Computed values

r2SCAN+rVV10 predicts that Pnma PtSi(100) on Cmc21 Al4CO4(010) has a shortest distance across of 1.83 Å and an interface dipole of 0.25 eV.
r2SCAN+rVV10 gives TbN(100) on top of AlAsO4(01-12) a shortest distance across of 1.87 Å.
r2SCAN+rVV10 gives AlN(11-20) on top of Ca2Ta2O7(100) a shortest distance across of 1.77 Å and an interface dipole of -0.28 eV.
r2SCAN+rVV10 gives P63/mmc C(0001) on Pmc21 ScAlN2(010) [wurtzite (10-10)] a shortest distance across of 2.87 Å and an interface dipole of 0.79 eV.
r2SCAN+rVV10 predicts that TiC(100) on top of MgSe2(100) has a shortest distance across of 2.08 Å and an interface dipole of -0.67 eV.
r2SCAN+rVV10 predicts that Sc5Si3(0001) on top of rhombohedral Al2O3(0001) has a shortest distance across of 2.19 Å and an interface dipole of -0.19 eV.
r2SCAN+rVV10 gives Fe4N(111) on top of KPrTe2(0001) a shortest distance across of 2.93 Å and an interface dipole of 3.22 eV.
r2SCAN+rVV10 predicts that Fd-3m HfMo2(110) on R3c BiAlO3(11-20) has a shortest distance across of 2.00 Å and an interface dipole of -0.67 eV.
r2SCAN+rVV10 gives Sc2C(0001) on top of NaHF2(11-20) a shortest distance across of 2.16 Å and an interface dipole of 2.15 eV.
r2SCAN+rVV10 predicts that Ta(100) on top of CaPtO3(001) has a shortest distance across of 1.95 Å.
r2SCAN+rVV10 gives LuMg(100) on top of SrS(100) a shortest distance across of 2.70 Å and an interface dipole of 1.32 eV.
r2SCAN+rVV10 predicts that P4/mmm MnAl(001) on I41md TaAs(001) has a shortest distance across of 2.47 Å.